Calculated properties

compound; symmetry; case; theory; work function Φ [eV]
Nb3Ga2C; P4132; (001) surface, 3.5 Å film; HSE06; 3.94